Formula, System, Method, Remark, Result
gaseous ScCl2(SMe), name: dichloro(methanethiolato)scandium, ωB97M-V//ωB97X-D3(BJ), not checked against measurements, vertical ionization energy 9.52 eV; adiabatic ionization energy 8.91 eV; vertical electron affinity 1.35 eV; adiabatic electron affinity 1.65 eV; anion vertical detachment energy 1.88 eV
gaseous RuO2Cl2, name: dichlorodioxoruthenium, PBE0-D3(BJ)//ωB97X-D3(BJ), not checked against measurements; the double hybrid and the other functionals disagree, vertical ionization energy 10.31 eV
gaseous GeH(vinyl), name: hydrido(vinyl)germanium, ωB97M-V//ωB97X-D3(BJ), not checked against measurements, vertical ionization energy 8.76 eV; adiabatic ionization energy (the cation is rearranged) 7.26 eV; vertical electron affinity 0.83 eV; adiabatic electron affinity 0.92 eV; anion vertical detachment energy 0.94 eV
gaseous CuCp(NH3), name: ammine(cyclopentadienyl)copper, r²SCAN-D4//ωB97X-D3(BJ), not checked against measurements, vertical ionization energy 6.61 eV; adiabatic ionization energy 6.51 eV
gaseous ZrCl3(O2CH), name: trichloro(formato)zirconium, B2GP-PLYP-D3(BJ)//ωB97X-D3(BJ), not checked against measurements, vertical ionization energy 11.53 eV; adiabatic ionization energy 10.58 eV; vertical electron affinity 0.89 eV; adiabatic electron affinity 1.37 eV; anion vertical detachment energy 1.87 eV
gaseous Mo(iPrCp)H, name: hydrido(isopropylcyclopentadienyl)molybdenum, PBE0-D3(BJ)//ωB97X-D3(BJ), not checked against measurements; a ground state's spin is unsure, vertical ionization energy 6.28 eV; adiabatic ionization energy 6.00 eV; vertical electron affinity 0.42 eV; adiabatic electron affinity 0.84 eV; anion vertical detachment energy 1.06 eV
gaseous GeFCl2, name: dichlorofluorogermyl radical, B2GP-PLYP-D3(BJ)//ωB97X-D3(BJ), not checked against measurements, vertical ionization energy 10.06 eV; adiabatic ionization energy 8.86 eV; vertical electron affinity 2.87 eV; adiabatic electron affinity 3.80 eV; anion vertical detachment energy 4.46 eV
gaseous Co(tmeda), name: (tetramethylethylenediamine)cobalt, ωB97M-V//ωB97X-D3(BJ), "not checked against measurements; a ground state's spin is unsure; not a one-electron transition, so may not be a spectrum's first strong band", vertical ionization energy 4.46 eV
gaseous HfMe(NMe2)2, name: bis(dimethylamido)(methyl)hafnium, ωB97M-V//ωB97X-D3(BJ), not checked against measurements, vertical ionization energy 5.77 eV; adiabatic ionization energy 5.55 eV; vertical electron affinity 0.10 eV; adiabatic electron affinity 0.17 eV; anion vertical detachment energy 0.26 eV
gaseous cod, "name: 1,5-cyclooctadiene", ωB97M-V//ωB97X-D3(BJ), -, vertical ionization energy 8.93 eV; adiabatic ionization energy 8.54 eV
gaseous SiS, name: silicon monosulfide, B2GP-PLYP-D3(BJ)//ωB97X-D3(BJ), -, vertical ionization energy 10.38 eV; adiabatic ionization energy 10.28 eV
gaseous HfCl3(NH3), name: amminetrichlorohafnium, PBE0-D3(BJ)//ωB97X-D3(BJ), not checked against measurements, vertical ionization energy 6.85 eV; adiabatic ionization energy 5.83 eV; vertical electron affinity 0.60 eV; adiabatic electron affinity 0.83 eV; anion vertical detachment energy 1.12 eV
gaseous WSF, name: fluorosulfidotungsten, B2GP-PLYP-D3(BJ)//ωB97X-D3(BJ), not checked against measurements; spin-contaminated, vertical ionization energy 9.28 eV; adiabatic ionization energy 8.39 eV
gaseous GeH2(thf), name: dihydrido(tetrahydrofuran)germanium, r²SCAN-D4//ωB97X-D3(BJ), not checked against measurements, vertical ionization energy 7.78 eV; adiabatic ionization energy 6.95 eV; adiabatic electron affinity (the anion is in loosely held pieces) 0.76 eV; anion vertical detachment energy (the anion is in loosely held pieces) 1.55 eV
gaseous MgS, name: magnesium monosulfide, PBE0-D3(BJ)//ωB97X-D3(BJ), not checked against measurements, vertical ionization energy 7.72 eV; adiabatic ionization energy 7.62 eV; vertical electron affinity 2.11 eV; adiabatic electron affinity 2.18 eV; anion vertical detachment energy 2.19 eV
gaseous ZnH(vinyl), name: hydrido(vinyl)zinc, ωB97M-V//ωB97X-D3(BJ), not checked against measurements, vertical ionization energy 9.99 eV; adiabatic ionization energy 9.18 eV